compound  space group  case  method  remark  result
a single V adatom on W(110)  -  -  r²SCAN+rVV10  this method missed its lab check on metal adatoms; functionals disagree on its spin  adsorption energy from the free atom (negative if bound) -4.696 eV
lone rhenium atom on a free-standing one-layer h-BN membrane with a 21.8° pentagon/heptagon tilt grain boundary of the N-N bonded type  -  -  rev-vdW-DF2 on r²SCAN+rVV10 geometries  not checked against measurements; the saddle is unconfirmed; assumes that the spin changes freely  barrier to pass through the sheet from its deepest site 2.99 eV
amorphous In-Ga-Zn-O (In:Ga:Zn = 1:4:1)  -  O atom (neighbours Ga at 1.85 Å (which has 5 O), Ga at 1.93 Å (5 O), In at 2.11 Å (5 O)), defect-free, melt-quenched sample 7, broadened by 1 eV, energy scale aligned to the experimental peak of ZnO  LAK with a full core hole on r²SCAN geometries  not checked against measurements; a learned potential made the glass  peak cross-section of the O K-edge absorption (1st of 2 peaks) 1.13 Mb; peak cross-section of the O K-edge absorption (2nd of 2 peaks) 0.93 Mb
copper  Fm-3m  ordered alloy with Ta substituting for 1 of 16 Cu atoms, Cu15Ta (neutral, Im-3m), loaded in tension along [110] with the transverse and shear stresses relaxed  r2SCAN  -  transverse strain (perpendicular to the load and to [001], at 1% tensile strain) 0.2 %; transverse strain (perpendicular to the load and to [001], at 2.5% tensile strain) 0.5 %; transverse strain (perpendicular to the load and to [001], at 5% tensile strain) 1.3 %; transverse strain (perpendicular to the load and to [001], at 6.2% tensile strain) 1.8 %; transverse strain (perpendicular to the load and to [001], at 7.5% tensile strain) 2.5 %
rearranged form of bare β-Si3N4(0001), after adsorbing 9.3 HF per nm²  -  removal of one surface atom as SiF4(g), 1.50 nm² cell  HSE06//r²SCAN+rVV10  not checked against measurements; a rebuilt layer, which a real surface needn't reach; an upper bound  removal energy (at the easiest site found, with any ligands taken from the surface) 1.80 eV
V_O–2H complex near the a-SiO2/monolayer MoS2 interface  -  1.8 Å deep in a-SiO2, measured from interface 1  HSE06+D3(BJ)  one site in one model  net spin moment (charge state 0) 0.00 μB
monoclinic HfO2  P21/c  N on O's site next to Ta on Hf's site, charge +1, spin 1/2, on the O site with 3 Hf at a mean 2.08 Å, about C1 symmetry, nucleus: Ta with 6 O at 1.94 to 2.17 Å and 1 N at 2.02 Å, part of the defect, 2.02 Å from the atom with the most spin  r²SCAN on HSE06 geometries  transition-metal guests' couplings missed their lab check; this charge is never the stable one; the isotropic part lacks core polarization; in a test radical the isotropic part was over 25% off the all-electron value  axial ¹⁸¹Ta hyperfine coupling b (A∥ = a + 2b) -3.44 MHz
wurtzite zinc monoxide  -  Ag(Zn)–Si(Zn), q = +1, point group C1  PBEsol at r²SCAN's lattice  -  mean distance from Si to 4 O neighbours (for the defect's Si) 1.669 Å
CF4 adsorbed on fluorinated anatase TiO2(101), with 5.2 terminal F and 5.2 bridging F per nm²  -  coverage 0.86 per nm², intact  r²SCAN+rVV10  not checked against measurements  adsorption energy (negative if bound) -0.24 eV
Zn replacing Hf near the interface of an amorphous HfO2 layer on amorphous InGa3Zn2O8  -  0.9 Å into amorphous HfO2 from interface 2, site bonded to 6 O, EF at the VBM of amorphous InGa3Zn2O8, vs hcp Zn and hcp Hf  HSE06  one site in one model; includes a wider rearrangement of the stack; not converged with the cell's size; a hybrid's energy for a metal is a doubtful reference; not checked against measurements  formation energy (charge +2) 6.99 eV; formation energy (charge +1) 8.08 eV
aqueous-phase intermediate in Si-Si bond oxidation of cluster Si(SiH3)F2-SiH3 (silicon model) with H2O2  -  6 further explicit waters, etchant at 1 mol/L, multistep oxidation; at this point: adduct  B3LYP-D4/C-PCM  -  Si-Si distance (bond to the leaving group) 2.366 Å; Si-O distance (new bond) 1.841 Å; angle between the new bond and the bond to the leaving group 87 degrees
isolated system of one neutral tantalum atom and one neutral mercury atom  -  lowest state found, head-on (180° c.m. scattering), c.m. energies  scalar-relativistic Hartree-Fock  not checked against measurements  distance of closest approach (at 300 eV) 1.016 Å; distance of closest approach (at 1000 eV) 0.775 Å; distance of closest approach (at 3000 eV) 0.586 Å
h-boron nitride  -  N(B) defect, at the measured lattice, charge -1, spin 1/2, about Cs symmetry, nucleus: N with 1 N at 1.42 Å and 2 B at 1.43 to 1.47 Å, 1.42 Å from the atom with the most spin, mean of 2 alike  PBEsol on HSE06 geometries  a lower, rearranged state exists  isotropic ¹⁴N hyperfine coupling a -4.37 MHz; axial ¹⁴N hyperfine coupling b (A∥ = a + 2b) 0.98 MHz; quadrupole coupling eQVzz/h of ¹⁴N 3.45 MHz; net spin on the atom (in its Voronoi cell) 0.018 electrons
interfacial Si dangling bond with two Si and one Ge neighbours at HfO2/SiO2 on Si0.5Ge0.5(001) coherently strained to Si  -  0.5 Å into the Si0.5Ge0.5 from interface 1, the upper (001) face of Si0.5Ge0.5 against SiO2, total charge 0, reaction: Si• + H2 → Si-H + H  HISS  one path at one site in one model; the bonds that change differ from those named; the same calculation in HSE06 missed its lab check  reaction energy from separated reactants to separated products 1.01 eV
rhenium  P6_3/mmc  Cr diffusion by exchange with a vacancy, occupying the Re lattice site, associated with a missing Re atom  PBEsol on r²SCAN geometries  not checked against measurements  migration barrier (in all three dimensions) 1.52 eV; top of the highest hop in which the guest moves (above the lowest guest-vacancy pair) 1.18 eV; solute-vacancy binding energy (positive if they attract) 0.09 eV
perovskite BaTiO3:La,Ga (1 La_Ba + 1 Ga_Ti per 8 f.u.)  -  quasi-random site occupation (one cell), zero-stress geometry  HSE06 on r²SCAN+rVV10 geometries  not checked against measurements  energy relative to 0.875 perovskite BaTiO3 + 0.125 perovskite LaGaO3 27.4 meV per formula unit
pentatitanium trisilicide  P6_3/mcm  He at a vacancy trap on the Si sublattice, helium with 2 Ti in its first coordination shell  r2SCAN  -  vibrational energy ħω of He in the fixed host (lowest of three modes) 26 meV; vibrational energy ħω of He in the fixed host (middle of three modes) 65 meV; vibrational energy ħω of He in the fixed host (highest of three modes) 66 meV
rutile tin(IV) oxide  -  Al(Sn)–Al(Sn), charge -1, spin 1/2, about Cs symmetry, nucleus: Sn with 6 O at 2.05 to 2.11 Å, 3.55 Å from the atom with the most spin  HSE06  -  net spin on the atom (in its Voronoi cell) 0.000 electrons
rhombohedral lanthanum aluminum oxide  R-3c  Zn(Al) defect, lowest-energy configuration for each charge state  DD-r²SCAN  rough, as the host's stress is far from linear; not checked against measurements  pressure coefficient of the transition level's height above the valence band (+1/0) 10 meV/GPa; pressure coefficient of the transition level's depth below the conduction band (+1/0) -19 meV/GPa
H abstraction from adsorbed SiH3N(C(CH3)(NCH3))(CH3), giving SiH2N(C(CH3)(NCH3))(CH3)* and H*, on Sc/Si-terminated ScSi(010) (axes c < a < b)  -  -  rev-vdW-DF2  this method missed its lab check; it probably has a faster way to split  activation barrier from the adsorbed reactant 0.32 eV; energy of the transition state relative to the gas-phase reactant -2.04 eV
Rh(hfac)(CO)2* → Rh(CF3C(O)CC(CF3)O)(CO)2* + H* on Rh(111) with 23.5 B atoms nm⁻² preadsorbed  -  1.57 nm² cell, hfac: hexafluoroacetylacetonate  RPBE//rev-vdW-DF2  the layer has a lower arrangement that the search missed; the barrier may be too high, as the path starts above the reactants' lowest state; the surface itself rearranges; the layer rearranges into a higher form than its reference, and a lower one may exist; the search may have missed a lower arrangement of the layer; only an estimate, as no saddle converged  energy of the transition state relative to the gas-phase reactant 0.89 eV; energy of the transition state less that on the clean surface, both relative to the gas 0.02 eV
monoclinic ZrO2  P21/c  Ca on Zr's site next to N on O's site, charge +2, spin 1/2, on the O site with 3 Zr at a mean 2.09 Å, about C1 symmetry, nucleus: O with 1 N at 1.33 Å, 2 Zr at 2.22 to 2.49 Å and 1 Ca at 2.30 Å, 1.33 Å from the atom with the most spin  r²SCAN on HSE06 geometries  in a test radical the isotropic part was over 25% off the all-electron value  isotropic ¹⁷O hyperfine coupling a -28.6 MHz; axial ¹⁷O hyperfine coupling b (A∥ = a + 2b) -32.3 MHz
a-InGaZnO4, initially bare, after adding HF at 7.7 nm⁻²  -  recoil ejection of InF from the surface, InF launched outward along the surface normal with 8.361 eV, all its atoms at one velocity, 3 In-O and 2 In-F surface bonds, In 1.80 Å below the highest atom, 1.16 nm² cell at 0 K, single run, the outgoing fragment being the kicked atoms with any ligands still hanging on, minus any that broke away  r²SCAN molecular dynamics  may be off, as the trajectory didn't conserve energy well; a learned potential made the glass  rise of the departing fragment (at 14.8 fs) 0.50 Å; rise of the departing fragment (at 32.8 fs) 1.04 Å; rise of the departing fragment (at 53.8 fs) 1.52 Å; rise of the departing fragment (at 83.8 fs) 2.02 Å; rise of the departing fragment (at 122.8 fs) 2.51 Å; rise of the departing fragment (at 181.3 fs) 3.00 Å
the reaction SiH2I2* → SiHI2* + H* on Si-terminated C54-TiSi2(111) precovered with 3.9 (Cp) per nm²  -  1.82 nm² cell  harmonic transition-state theory on rev-vdW-DF2  this method missed its lab check on clean surfaces' barriers; an adsorbed state may be short-lived; it may split as it lands; the layer has a lower arrangement that the search missed; the layer rearranges into a higher form than its reference, and a lower one may exist; only an estimate, as no saddle converged  log10 of the forward rate constant in s⁻¹ (200 °C) 1.8; log10 of the forward rate constant in s⁻¹ (300 °C) 3.6; log10 of the forward rate constant in s⁻¹ (400 °C) 4.8
reaction Ru(tmm)(CO)3* → Ru(CO)3* + tmm* on Al-terminated RuAl(100) precovered with 16.1 H per nm²  -  1.61 nm² cell, tmm: trimethylenemethane  optB88-vdW//rev-vdW-DF2  the same calculation in rev-vdW-DF2 missed its lab check on clean surfaces' barriers; DFT didn't follow the whole path; the clean surface's value is doubtful; it binds differently on the clean surface; the top lies below the separated reactants or products  energy of the transition state less that on the clean surface, both relative to the gas -0.87 eV
amorphous indium-gallium oxide (3:1 In:Ga)  -  In atom (bonded to 6 O; 3.91 Å from the defect) at an O vacancy (charge 0; the missing O was bonded to 3 In and 1 Ga; nearest metals In at 1.5 Å, In at 2.4 Å, Ga at 2.5 Å, In at 2.6 Å and In at 2.8 Å)  r2SCAN  such values missed their lab check, which had only other elements; a learned potential made the glass; it may ionize in a larger cell; includes a lasting rearrangement of the glass; the sign means little, as η is near 1  quadrupole coupling C_Q of ¹¹⁵In -164 MHz; field-gradient asymmetry η 0.99
In DB (neighbors: 2 P, 1 O) near the Al2O3/InP(001) interface (In-terminated InP)  -  0.5 Å into the InP from interface 1, the upper cation-terminated (001) face of InP against Al2O3, total charge 0, reaction: In• + H2 → In-H + H  RPBE  one path at one site in one model; not checked against measurements  reaction energy from separated reactants to separated products 2.05 eV
fluorinated (111) surface of cubic bixbyite In2O3, 3.4 F atoms/nm²  -  reaction In* + N2H4(g) → In(N2H4)* at a top In atom (originally bonded to 3 O and 3 F), periodic surface cell, 1.78 nm² in area  RPBE//r²SCAN+rVV10  not checked against measurements; a state may be metastable  reaction energy of the ligand's uptake -0.15 eV
reaction TaH2(NH2)Cp2* → TaH(NH2)Cp2* + H* on N-terminated ε-TaN(10-11)  -  -  optB88-vdW//rev-vdW-DF2  this method puts whole depositions too far uphill; an adsorbate's ring lies on the surface, and has nearly left its metal  reaction energy (each species adsorbed separately) -0.51 eV
diamond cubic elemental silicon  Fd-3m  In(Si)–In(Si), total magnetic moment 0 μB for q = 0 and 1 μB for q = -1  r²SCAN + one-dimensional multiphonon theory with HSE06 coupling  from an extrapolated curve; such values missed their lab check badly, and real capture can be far faster  direct multiphonon capture cross-section at 300 K (electron capture at charge 0) 9e-17 cm²
gas-phase ligand exchange Cu(hfac)(vtms) + BH3 → CuH(vtms) + BH2OC(CF3)(CHC(CF3)(O))  -  hfac: hexafluoroacetylacetonate, vtms: vinyltrimethylsilane, SiC5H12  ωB97X-D3(BJ)  -  reaction entropy at 298 K and 1 bar 36.5 J/(mol K); zero-point contribution to the reaction enthalpy 8.6 kJ/mol
wurtzite GaN  P63mc  Ca on Ga's site next to Si on Ga's site, net spin 1 μB at charge +1 and 0 μB at charge 0  HISS  this method missed its lab check  transition level above valence band (+1/0) 0.58 eV; transition level below conduction band (+1/0) 3.48 eV